Calculated properties

Calculations on Mg₃Ni₂Rh in P4/mmm with rVV10 yield a cell volume per atom of 14.6 Å³/atom.